| compound | system | theory | shortest interfacial Hf-Ru bond, adsorbate Hf to substrate Ru [Å] |
|---|---|---|---|
| HfCl4 adsorbed on bare Ru(0001) | coverage 0.99 per nm², intact | rev-vdW-DF2 | 2.56 |